Calculated properties

Li1 Ni7 O8 (P-1) by r²SCAN (remark: the magnetic order is undecided) => highest magnetic moment on any atom 1.59 μB, magnetization 0.00 T, magnitude of the spin polarization at the Fermi level 0.00 %, magnetic energy difference ΔE = E_other − E_FM (lowest-energy other order) -88 meV per magnetic atom
Zr3TiNb2N (Fd-3m) by r²SCAN => highest magnetic moment on any atom 0.78 μB, magnetization 0.13 T, magnitude of the spin polarization at the Fermi level 4 %, magnetic energy difference ΔE = E_other − E_FM (lowest-energy other order) 13 meV per magnetic atom
Cu1 O1 (P3221) by r²SCAN+U => highest magnetic moment on any atom 0.64 μB, magnetization 0.00 T, magnetic energy difference ΔE = E_other − E_FM (lowest-energy other order) -46 meV per magnetic atom [lab value: Cu1 O1 (C2/c): ordered moment 0.65 μB (for Cu)]
Cr1 O8 Ti2 V2 (P1) by r²SCAN+U => highest magnetic moment on any atom 2.33 μB, magnetization 0.09 T, magnetic energy difference ΔE = E_other − E_FM (lowest-energy other order) -59 meV per magnetic atom
O6 Sr1 Ti2 Y1 (Pc) by r²SCAN+U => highest magnetic moment on any atom 0.61 μB, magnetization 0.10 T, magnetic energy difference ΔE = E_other − E_FM (lowest-energy other order) 2 meV per magnetic atom
Fe1 O4 Ta1 (P21/c) by r²SCAN+U => highest magnetic moment on any atom 4.02 μB, magnetization 0.00 T, magnetic energy difference ΔE = E_other − E_FM (lowest-energy other order) -92 meV per magnetic atom [lab value: Fe1 O4 Ta1 (P42/mnm): ordered moment 2.96 μB (for Fe, 77 K)]
Al1 I3 La2 (P4/nmm) by r²SCAN (remark: the magnetic order is undecided) => highest magnetic moment on any atom 0.22 μB, magnetization 0.04 T, magnitude of the spin polarization at the Fermi level 14 %, magnetic energy difference ΔE = E_other − E_FM (lowest-energy other order) 0.6 meV per magnetic atom
Cu2NiTiO4 (P2/m) by r²SCAN+U => highest magnetic moment on any atom 1.67 μB, magnetization 0.00 T, magnetic energy difference ΔE = E_other − E_FM (lowest-energy other order) -4 meV per magnetic atom
Al3 Fe9 S16 (P-4m2) by r²SCAN => highest magnetic moment on any atom 3.59 μB, magnetization 0.00 T, magnitude of the spin polarization at the Fermi level 0.00 %, magnetic energy difference ΔE = E_other − E_FM (lowest-energy other order) -172 meV per magnetic atom
Cs1 Ni1 O2 (Cmce) by r²SCAN+U => highest magnetic moment on any atom 1.80 μB, magnetization 0.00 T, magnetic energy difference ΔE = E_other − E_FM (lowest-energy other order) -28.8 meV per magnetic atom
Co1 Li5 N4 (P4/m) by r²SCAN => highest magnetic moment on any atom 0.91 μB, magnetization 0.00 T, magnitude of the spin polarization at the Fermi level 0.00 %, magnetic energy difference ΔE = E_other − E_FM (lowest-energy other order) -27 meV per magnetic atom
MgFeV2O7 (Cc) by r²SCAN+U => highest magnetic moment on any atom 3.34 μB, magnetization 0.00 T, magnetic energy difference ΔE = E_other − E_FM (lowest-energy other order) -2 meV per magnetic atom
Na2MgMnF6 (R3) by r²SCAN+U (remark: the magnetic order is undecided) => highest magnetic moment on any atom 4.24 μB, magnetization 0.48 T, magnetic energy difference ΔE = E_other − E_FM (lowest-energy other order) 0.0 meV per magnetic atom
CrCd3Al28Sb32 (P-43m) by r²SCAN+rVV10 => highest magnetic moment on any atom 3.19 μB, magnetization 0.00 T, magnitude of the spin polarization at the Fermi level 0.00 %, magnetic energy difference ΔE = E_other − E_FM (lowest-energy other order) -7 meV per magnetic atom
Na2BaTe (I4/mmm) by r²SCAN+rVV10 (remark: the magnetic order is undecided) => highest magnetic moment on any atom 0.04 μB, magnetization 0.02 T, magnitude of the spin polarization at the Fermi level 5 %
TbBiV2W2O12 (P21) by r²SCAN+U (remark: 4f moments left out) => highest magnetic moment on any atom 1.47 μB, magnetization 0.21 T, magnetic energy difference ΔE = E_other − E_FM (lowest-energy other order) 1 meV per magnetic atom